Calculated properties

Within r²SCAN+D3(BJ), a neutral Ac vacancy in Na2AcYS4 (P2/m) (32-atom cell) is found to have a net spin moment of the cell of 3 μB and a largest spin moment on one atom of 0.420 μB.

Within HISS, Va_W[0] (site 2 of 4) in W4MoS7Se3 (Cm) (30-atom cell) (remark: doubtful) is found to have a net spin moment of the cell of 0.500 μB and a largest spin moment on one atom of 0.176 μB.

Within DFT-HSE06, Hf_Sc in wolframite-type ScTaO4 (1 in 4) (remark: doubtful) is found to have a net spin moment of the cell of 0.500 μB and a largest spin moment on one atom of 0.172 μB.

Si_As in InGa3P3As (R3m) (1 in 4) was studied in r²SCAN+rVV10 (remark: doubtful: the moment doesn't fit the electron count, so bands are partly filled on this k-mesh), where its net spin moment of the cell equals 0.556 μB and its largest spin moment on one atom equals 0.116 μB.

Cl_O in K3WO3F3 (R3) (1 in 9) was studied in r²SCAN+D3(BJ), where its net spin moment of the cell equals 1 μB.

Within DFT-HSE06, Va_Si[0] in Co4ZnSi3 (R3) (32-atom cell) (remark: doubtful) is found to have a net spin moment of the cell of 14.01 μB.

Within DFT-r2SCAN, a neutral Cu-on-Se antisite in Cs4KCuO2Se (P4/mmm) (36-atom cell) (remark: doubtful) is found to have a net spin moment of the cell of 0.500 μB and a largest spin moment on one atom of 0.058 μB.

Within r²SCAN+D3(BJ), Bi_Te (site 3 of 3) in W2Mo2S5Te3 (P3m1) (1 in 9) (remark: doubtful: the moment doesn't fit the electron count, so bands are partly filled on this k-mesh) is found to have a net spin moment of the cell of 0.532 μB and a largest spin moment on one atom of 0.115 μB.

Within DFT-r2SCAN, a vanadium substitutional on Mo (next to 4 S and 2 Te) in a sheet of Mo2S3Te (1 in 12) is found to have a net spin moment of the cell of 1 μB and a largest spin moment on one atom of 0.359 μB.

Within WC, Co_Ag in AgBC4N4 (P-43m) (1 in 4) is found to have a net spin moment of the cell of 2 μB and a largest spin moment on one atom of 1.879 μB.

A neutral Cr vacancy in K2Cr2O7 (C2/c) (44-atom cell) was studied in DFT-PBEsol (remark: doubtful: the cell isn't fully relaxed), where its net spin moment of the cell equals 6 μB and its largest spin moment on one atom equals 1.654 μB.

O_i[0] in SrCu2B2O6 (I4/mcm) (44-atom cell) was studied in r²SCAN+D3(BJ)-ATM (remark: not the ground state; doubtful: the moment doesn't fit the electron count, so bands are partly filled on this k-mesh), where its net spin moment of the cell equals 7.5 μB and its largest spin moment on one atom equals 0.888 μB.

A neutral Hf vacancy in HfZrO4 (I41md) (48-atom cell) was studied in DFT (LDA) (remark: doubtful: the moment doesn't fit the electron count, so bands are partly filled on this k-mesh), where its net spin moment of the cell equals 3.072 μB and its largest spin moment on one atom equals 0.569 μB.

Pt_Sn in NiSnF6 (R-3) (1 in 4) was studied in PBEsol+U, where its net spin moment of the cell equals 8 μB and its largest spin moment on one atom equals 1.849 μB.

Mn_W in NbWMo6 (P4/mmm) (1 in 4) was studied in DFT-PBEsol (remark: doubtful), where its net spin moment of the cell equals 1.486 μB.

Rb9BaCu2Sb4 (P1) (far pair) was studied in DFT (LDA) (remark: doubtful), where its net spin moment of the cell equals 0.000 μB.